Calculated properties

Crystal, Symmetry, Theory, Remark, Mixing energy relative to Ba and Li in the Im-3m structure [meV per atom]
Li3Ba, "Fm-3m, #225", PBEsol, doubtful: the cell and its end members may not have kept one structure, 119.2
LiBa, "Pm-3m, #221", r2SCAN, doubtful: it includes the strain energy of another functional's geometry, 20.44